We ran PBEsol on r²SCAN+rVV10 geometries on a free-standing (111) film of 6 cation layers cut from monoclinic (P21/c) ZrO2 (bare, doped with 2 La for Zr and 1 O vacancy per 49 Å² cell, dopants in the middle layers) (remark: not checked against measurements) and found that its energy of solution of lanthanum from hexagonal La₂O₃, forming monoclinic ZrO₂ is 0.735 eV per La and its doping-induced change in vacuum-level offset (absolute value) is 0.41 eV.